Simulation summary

1. Mo2TiTe6 in #148: HSE06 (remark: doubtful: it includes the strain energy of another functional's geometry) E_form -0.3 eV atom⁻¹